Simulation summary

BaMg6Al2 (P4/mmm) by SCAN → calculated bandgap 0.0 eV
AuSbS2 (P-1) by DD-RSH-CAM → calculated bandgap 1.6 eV
RhCu2 (P-62m) by LDA → calculated bandgap 0.0 eV
KBaSF (P4/nmm) by PBEsol → calculated bandgap 2.7 eV
La2Pt2Zn (C2/m) by HSEsol → calculated bandgap 0.0 eV
ScAg2Si2 (I4/mmm) by HISS → calculated bandgap 0.0 eV
Mo3WO12 (P1) by HISS → calculated bandgap 3.5 eV
KAg2SbSe4 (I-42m), ε_biax = -1% in the (100) plane by r2SCAN+SOC → calculated bandgap 0.4 eV